Calculated properties

* CoCu6Al (11-20) in R-3m, 4.0 Å slab: HSE work function 4.46 eV